{"compound": "bare Ru(0001) vs. a-HfO2 (6.7 OH/nm²)", "system": "initial uptake of HfCl4 after the inhibitor butanal (100 Pa; a layer with a one-molecule gap in each cell wherever it stays), gas-phase precursor at a pressure of 10 Pa", "method": "transition-state theory on optB88-vdW//r²SCAN+rVV10 (no better than guessing on published processes)", "remark": "r2SCAN+rVV10 missed its lab check on sticking probabilities; first steps on ideal surfaces, not a film's selectivity; one patch of a glass that a learned potential made; this approach missed its lab check on selectivity; uptake on HfO2 is rough; uptake on Ru(0001) may be too high", "base-10 logarithm of the uptake rate on Ru(0001) relative to HfO2 at 150 °C": 0.0, "base-10 logarithm of the uptake rate on Ru(0001) relative to HfO2 at 250 °C": 0.0, "base-10 logarithm of the uptake rate on Ru(0001) relative to HfO2 at 350 °C": 0.0}